Task: estimate the DFT (r2SCAN) result for the FeSbTe (100) surface (No. 14) (spin polarization neglected).
Answer: surface energy 0.7 J/m²

Task: estimate the r²SCAN+rVV10 with HSE06 band edges result for Pm-3m LuPd(110) on Ia-3 Lu2O3(110) (remark: this method failed a lab check: a barrier's change between two metals on one substrate).
Answer: electron barrier 1.03 eV and hole barrier 4.69 eV

Task: estimate the r²SCAN+rVV10 with HSE06 band edges result for Fd-3m Si(110) on Pbcn CaNb2O6(100), fit 2.
Answer: valence offset (film less substrate) 4.01 eV and conduction offset (film less substrate) -0.164 eV

Task: estimate the r²SCAN+rVV10 result for the fcc Co(111)/LaPd<sub>3</sub>(110) interface, fit 3.
Answer: work of separation 3.29 J/m², shortest distance across 2.49 Å and contact potential 1.07 eV

Task: estimate the r²SCAN+rVV10 with HSE06 band edges result for Cmc21 MoP2(010) on F-43m BP(100) (remark: this method failed a lab check: a barrier's change between two metals on one substrate).
Answer: electron barrier 1.12 eV and hole barrier 0.829 eV

Q: What does r²SCAN+rVV10 with HSE06 band edges give for NdTe(100)/FeGa<sub>3</sub>(001) (remark: this method failed a lab check: a barrier's change between two metals on one substrate; 4f levels left out)?
A: The electron barrier is 0.557 eV and the hole barrier is 0.364 eV.

Task: estimate the r²SCAN+rVV10 with HSE06 band edges result for NdPt<sub>2</sub>(110)/rhombohedral LaAlO<sub>3</sub>(10-14) (remark: this method failed a lab check: a barrier's change between two metals on one substrate; 4f levels left out).
Answer: electron barrier 2.37 eV and hole barrier 2.88 eV

Q: What does r²SCAN+rVV10 give for the BiTaO<sub>4</sub>(110)/hexagonal BN(0001) interface?
A: The work of separation is 0.242 J/m², the shortest distance across is 2.51 Å and the interface dipole is 0.148 eV.

Task: estimate the r²SCAN+rVV10 result for the TiO<sub>2</sub>(100) [P4<sub>2</sub>/mnm]/SrAgP(10-14) interface, fit 3.
Answer: work of separation 0.825 J/m², shortest distance across 2.30 Å and interface dipole 2.16 eV

Q: What does DFT (r2SCAN) give for CrAu<sub>4</sub> intermetallic (No. 87)?
A: The shear modulus is 38 GPa and the Young's modulus is 104 GPa.

Task: estimate the DFT (r2SCAN) result for the RuAl/Si(111) interface.
Answer: interface energy 0.263 J/m²

Task: estimate the r²SCAN+rVV10 result for the Ta<sub>2</sub>N(11-2-1)/BeSiN<sub>2</sub>(100) interface (remark: this method failed a lab check: work of separation).
Answer: work of separation 3.10 J/m²

Task: estimate the r²SCAN+rVV10 result for Fm-3m Co2MnSi(110) on P21/m PbTi3O7(100), fit 2.
Answer: shortest distance across 1.89 Å and interface dipole 1.14 eV

Q: What does r²SCAN+rVV10 give for the PtSi(101)/Ga<sub>2</sub>Se<sub>3</sub>(010) interface?
A: The shortest distance across is 2.44 Å and the interface dipole is 0.200 eV.

Task: estimate the DFT (r2SCAN) result for a solid solution of magnesium in aluminum at a temperature of 900 K.
Answer: free energy of segregation to grain boundaries -0.318 eV, segregation energy at the deepest site -0.421 eV and volume added per dissolved atom 5.55 Å³

Task: estimate the r²SCAN+rVV10 result for the ScPdSb(110)/SnO<sub>2</sub>(110) interface.
Answer: work of separation 1.68 J/m², shortest distance across 2.01 Å and interface dipole -1.52 eV

Task: estimate the r²SCAN+rVV10 with HSE06 band edges result for P4/nmm NaMgAs(001) on Fd-3m ZnGa2O4(100).
Answer: valence offset (film less substrate) 3.82 eV and conduction offset (film less substrate) 1.15 eV

Q: What does r²SCAN+rVV10 give for the tetragonal BaTiO<sub>3</sub>(100)/cubic CdS(110) interface?
A: The work of separation is 0.749 J/m², the shortest distance across is 2.39 Å and the interface dipole is -0.663 eV.

Task: estimate the r²SCAN+rVV10 result for P-3m1 Zr5Te6(10-11) on Fm-3m NdSe(100).
Answer: work of separation 0.656 J/m², shortest distance across 2.84 Å and contact potential 1.61 eV

Task: estimate the r²SCAN+rVV10 result for the NbSb<sub>2</sub>(20-1)/YAlO<sub>3</sub>(001) interface (remark: this method failed a lab check: work of separation).
Answer: work of separation 0.631 J/m²

Task: estimate the r²SCAN+rVV10 result for P63/mmc BN(0001) on Fddd Sc2S3(001).
Answer: work of separation 0.347 J/m², shortest distance across 2.57 Å and interface dipole -0.583 eV

Task: estimate the DFT (r2SCAN) result for a stack with a mixed oxide of calcium (50%) and gadolinium (50%) between amorphous SiO<sub>2</sub> and amorphous HfO<sub>2</sub> (remark: a learned potential made the glass).
Answer: threshold shift -0.681 V, added thickness 2.32 Å and energy per cation from its crystalline oxide -0.410 eV

Q: What does r²SCAN+rVV10 give for the Pt(110)/AlF<sub>3</sub>(10-14) interface, fit 2 (remark: this method failed a lab check: work of separation)?
A: The work of separation is 0.555 J/m².

Q: What does r²SCAN+rVV10 give for F-43m BeSe(110) on Fm-3m GeTe(110)?
A: The work of separation is 0.217 J/m², the shortest distance across is 3.58 Å and the interface dipole is -0.0407 eV.

In the lab, the interface of SiO2 with SiC (4H) shows a conduction band offset of 2.7 eV (SiO2's edge is the higher).
Q: What does r²SCAN with hybrid band edges give for 4H-SiC covered by amorphous SiO<sub>2</sub> (remark: a learned potential made the glass; this method failed a lab check: barrier for electrons)?
A: The electron barrier is 3.17 eV.

Q: What does r²SCAN+rVV10 with HSE06 band edges give for the P<sub>2</sub>O<sub>5</sub>(100)/InP(110) heterojunction?
A: The valence offset (film less substrate) is -5.46 eV and the conduction offset (film less substrate) is 0.766 eV.

Task: estimate the r²SCAN+rVV10 result for the Fe(100)/SiSe<sub>2</sub>(110) interface.
Answer: shortest distance across 2.35 Å and interface dipole -0.357 eV

Q: What does r²SCAN+rVV10 give for P4/nmm SmSF(001) on P63/mmc MoS2(0001)?
A: The work of separation is 0.298 J/m², the shortest distance across is 3.48 Å and the interface dipole is -0.0984 eV.

Q: What does r²SCAN+rVV10 give for the CsCl(100)/Ba<sub>3</sub>TiS<sub>5</sub>(001) interface?
A: The work of separation is 0.829 J/m², the shortest distance across is 3.12 Å and the interface dipole is -1.65 eV.

Q: What does r²SCAN+rVV10 give for monolayer MoS<sub>2</sub> in contact with ZrTe<sub>2</sub>?
A: The unrelaxed work of separation is 0.268 J/m², the spacing is 3.49 Å, the work function of the contact is 5.04 eV and the change of vacuum level on adding the sheet is 0.0116 eV.

Q: What does r²SCAN+rVV10 with HSE06 band edges give for the NaMgAs(001)/ZnSe(110) heterojunction?
A: The valence offset (film less substrate) is 2.39 eV and the conduction offset (film less substrate) is 1.81 eV.

Q: What does DFT (r2SCAN) give for pyrochlore La2Hf2O7 (Fd-3m)?
A: The shear modulus is 95 GPa and the Young's modulus is 241 GPa.